[Boltzmann equation in r2SCAN] monoclinic Ag2CdGeTe4 (Pc): relative coherence contribution to the lattice thermal conductivity at 300 K (BTE, r2SCAN) = 11.50 %, ratio of maximum to minimum directional lattice thermal conductivity at 300 K from the Boltzmann transport equation with the r2SCAN functional = 1.20, lowest principal lattice thermal conductivity at 300 K from the phonon Boltzmann equation with r2SCAN force constants = 0.78 W/m·K, mean relative phonon linewidth at 300 K (BTE, r2SCAN) = 5.35 %, BTE-calculated mean phonon thermal conductivity κ_ph at 300 K using the r²SCAN functional = 0.86 W/m·K
[r²SCAN] cubic Ca4MgIr (F-43m): ΔH_f = -0.24 eV/atom
[r2SCAN+rVV10] tetragonal Be4Si2CN4 (I-4m2), temperature: 300: LTC in the direction of easiest heat flow at 300 K from the phonon Boltzmann equation at the r2SCAN level = 44.94 W/m·K, average lattice thermal conductivity κ_L at 300 K without isotope scattering (Boltzmann transport equation, r2SCAN) = 35.07 W/m·K, Γ_4ph/Γ_total of heat-carrying phonons at 300 K (r2SCAN, BTE) = 7.6 %, mean free path above which phonons carry half of the heat at 300 K (Boltzmann transport, r²SCAN) = 25.2 nm, r2SCAN phonon thermal conductivity in the a direction at 300 K from Boltzmann transport theory = 44.94 W/m·K, b-axis lattice thermal conductivity at 300 K from the Boltzmann transport equation with r2SCAN = 44.94 W/m·K
[r2SCAN+rVV10] monoclinic BaTeF6 (P21): modulus of rigidity (G) = 19 GPa, Young's modulus = 51 GPa